Simulation summary

According to r2SCAN+D3(BJ), the neutral Vac_Pd defect (next to 4 Nb and 8 Pd) in NbPd₆Cu intermetallic [P4/mmm] (relative to the pure elements, supercell of 32 atoms) has a formation enthalpy of 1.85 eV.
At the DFT-HSE06 level, the neutral Vac_Ga defect (site 1 of 6) in Ga₆P₃AsSb₂ [P3m1] (relative to the pure elements, supercell of 36 atoms) (remark: doubtful: it includes the strain energy of another functional's geometry) shows a formation enthalpy of 2.92 eV.